Calculated properties

| Crystal | Space group | System | Method | Remark | Result | experiment |
|---|---|---|---|---|---|---|
| cubic KRbAu2 | Fm-3m | under biaxial strain of -1.6% in the (001) plane | PBEsol+D3 | - | wavenumber of the lowest-lying optical phonon at the Brillouin zone centre (negative if imaginary) 53.38 cm-1 | - |
| C15 ScAl2 | Fd-3m | at 10 GPa | DFT (r2SCAN) | - | wavenumber of the lowest-lying optical phonon at the Brillouin zone centre (negative if imaginary) 191.4 cm-1 | - |
| rhombohedral Sb | R-3m | under biaxial strain of -1.2% in the (0001) plane | DFT (PBEsol) | - | wavenumber of the lowest-lying optical phonon at the Brillouin zone centre (negative if imaginary) 97.33 cm-1 | - |
| trigonal GaAl2NP2 | P3m1 | - | PET-MAD-S 1.6 (machine-learned potential) | - | wavenumber of the lowest-lying optical phonon at the Brillouin zone centre (negative if imaginary) 92.85 cm-1 | - |
| tetragonal BZrN2Cl | I-4m2 | - | DFT (PBEsol) | - | wavenumber of the lowest-lying optical phonon at the Brillouin zone centre (negative if imaginary) 166.9 cm-1; mean high-frequency relative permittivity 6.596; orientationally averaged refractive index in the long-wavelength limit 2.568; linear birefringence (e-ray index minus o-ray index) 0.030 | - |
| SnSi4CGe4 | R3m | - | GFN1-xTB (tight binding) | - | wavenumber of the lowest-lying optical phonon at the Brillouin zone centre (negative if imaginary) -91.76 cm-1 | - |
| orthorhombic WVN2 | Pmm2 | - | SevenNet-l3i5 (machine-learned potential) | - | wavenumber of the lowest-lying optical phonon at the Brillouin zone centre (negative if imaginary) 128.9 cm-1 | - |
| AlCl3 | C2/m | -1% uniaxial strain along [010] | PBE+D3(BJ) | - | wavenumber of the lowest-lying optical phonon at the Brillouin zone centre (negative if imaginary) 114.5 cm-1; mean high-frequency relative permittivity 3.117; orientationally averaged refractive index in the long-wavelength limit 1.766 | unstrained AlCl3 (C2/m): refractive index = 1.56 (at 589 nm) |
| orthorhombic TiSiO4 | Cmmm | - | rigid-ion Morse (force field) | - | wavenumber of the lowest-lying optical phonon at the Brillouin zone centre (negative if imaginary) 39.43 cm-1 | - |
| TiNbMoAl | F-43m | - | PET-OMat-S (machine-learned potential) | - | wavenumber of the lowest-lying optical phonon at the Brillouin zone centre (negative if imaginary) 160.8 cm-1 | - |
| tetragonal Ni3Ag3Sn2 | P-4m2 | - | PET-OMat-S (machine-learned potential) | - | wavenumber of the lowest-lying optical phonon at the Brillouin zone centre (negative if imaginary) 44.03 cm-1 | - |
| trigonal Ge3Si | P3m1 | - | PET-OMat-S (machine-learned potential) | - | wavenumber of the lowest-lying optical phonon at the Brillouin zone centre (negative if imaginary) 63.62 cm-1 | - |
| tetragonal CoPtSi4 | P4/mmm | - | MACE-MPA-0 (machine-learned potential) | - | wavenumber of the lowest-lying optical phonon at the Brillouin zone centre (negative if imaginary) 90.17 cm-1 | - |
| MgSiSb2 | P3m1 | - | DFT (r2SCAN) | - | wavenumber of the lowest-lying optical phonon at the Brillouin zone centre (negative if imaginary) 32.17 cm-1 | - |
| L12 Pd3Sn | - | - | MACE-MPA-0 (machine-learned potential) | - | wavenumber of the lowest-lying optical phonon at the Brillouin zone centre (negative if imaginary) 103.1 cm-1 | - |
| trigonal Te | P3121 | - | SevenNet-l3i5+D3(BJ) (machine-learned potential) | - | wavenumber of the lowest-lying optical phonon at the Brillouin zone centre (negative if imaginary) 56.90 cm-1 | - |
| tetragonal BaRhAgIn2 | I4mm | - | SevenNet-0 (machine-learned potential) | doubtful: it relaxed to a cell whose proportions differ from the given one's by over 8% | wavenumber of the lowest-lying optical phonon at the Brillouin zone centre (negative if imaginary) 50.37 cm-1 | - |
| monoclinic SnSiO4 | C2 | - | SevenNet-0 (machine-learned potential) | - | wavenumber of the lowest-lying optical phonon at the Brillouin zone centre (negative if imaginary) 16.53 cm-1 | - |
| tetragonal LaIrP | I4_1md | under biaxial strain of -2.25% in the (110) plane, other dimensions fixed | DFT (PBEsol) | - | wavenumber of the lowest-lying optical phonon at the Brillouin zone centre (negative if imaginary) 85.36 cm-1 | - |
| orthorhombic ScTaO4 | Cmmm | - | DFT (PBE) | - | wavenumber of the lowest-lying optical phonon at the Brillouin zone centre (negative if imaginary) -42.94 cm-1; mean high-frequency relative permittivity 5.282 | - |
| trigonal Ga2TeSe | P-3m1 | +1.5% [1-100] uniaxial strain | MACE-MPA-0+D3(BJ) (machine-learned potential) | - | wavenumber of the lowest-lying optical phonon at the Brillouin zone centre (negative if imaginary) 22.22 cm-1 | - |
| orthorhombic TiW3N2 | Imm2 | - | PET-OMat-S (machine-learned potential) | - | wavenumber of the lowest-lying optical phonon at the Brillouin zone centre (negative if imaginary) 100.6 cm-1 | - |
| Pd3Mg3Al2 | Pmm2 | - | PET-OMat-S (machine-learned potential) | - | wavenumber of the lowest-lying optical phonon at the Brillouin zone centre (negative if imaginary) 57.72 cm-1 | - |
| monoclinic SiSn | C2/c | - | DFT (PBE) | - | wavenumber of the lowest-lying optical phonon at the Brillouin zone centre (negative if imaginary) 56.92 cm-1 | - |
| tetragonal Sr2PbTiO6 | P4mm | - | SevenNet-0 (machine-learned potential) | doubtful: it relaxed to a cell whose proportions differ from the given one's by over 8% | wavenumber of the lowest-lying optical phonon at the Brillouin zone centre (negative if imaginary) 51.28 cm-1 | - |
| Al2AsSb | P3m1 | -3% biaxial strain in the (0001) plane, other dimensions held | PET-OMat-S (machine-learned potential) | - | wavenumber of the lowest-lying optical phonon at the Brillouin zone centre (negative if imaginary) 50.43 cm-1 | - |
| hexagonal ZnSe | - | - | DFT (PBE) | - | wavenumber of the lowest-lying optical phonon at the Brillouin zone centre (negative if imaginary) 50.84 cm-1 | - |
| tetragonal GaAl3N4 | P-4m2 | - | DFT (PBEsol) | - | wavenumber of the lowest-lying optical phonon at the Brillouin zone centre (negative if imaginary) 181.6 cm-1 | - |
| hexagonal LiFeN | P6_3mc | - | vdW-DF-C09 | - | wavenumber of the lowest-lying optical phonon at the Brillouin zone centre (negative if imaginary) 56.65 cm-1 | - |
| cubic VAg3 | Pm-3m | - | DFT (PBE) | - | wavenumber of the lowest-lying optical phonon at the Brillouin zone centre (negative if imaginary) 104.4 cm-1 | - |
| FeSi-type RuSi | P213 | +1.5% biaxial strain in the (001) plane, other dimensions held | DFT (PBEsol) | - | wavenumber of the lowest-lying optical phonon at the Brillouin zone centre (negative if imaginary) 159.2 cm-1 | - |
| cubic CsRbAgInF6 | F-43m | - | DFT (PBEsol) | - | wavenumber of the lowest-lying optical phonon at the Brillouin zone centre (negative if imaginary) -85.30 cm-1 | - |